[r2SCAN] lanthanum nitride (Cmcm): crystallographic density Dx = 6.44 g/cm³, decomposition energy (negative if stable) = 149 meV per atom, cohesive energy per atom = 5.74 eV/atom; vs experiment: LaN (Fm-3m): density 6.73 g/cm³, cohesive energy 1205 kJ/mol (heats of formation)
[r2SCAN] Cs₂Al₂O(PO₄)₂ (P1̄): crystallographic density Dx = 3.48 g/cm³, decomposition energy (negative if stable) = -41 meV per atom, cohesive energy per atom = 5.52 eV/atom; vs experiment: Cs2Al2O(PO4)2 (triclinic): density 3.502 g/cm³ (single crystal, calculated from X-ray cell)
[r2SCAN] Ba₃Pd₈ intermetallic (R3m): crystallographic density Dx = 8.77 g/cm³, cohesive energy per atom = 4.03 eV/atom, N(EF) = 0.74 per eV per atom
[r2SCAN] yttrium tin fluoride (YSnF₇) (Imm2): crystallographic density Dx = 4.09 g/cm³, decomposition energy (negative if stable) = 99 meV per atom, cohesive energy per atom = 4.92 eV/atom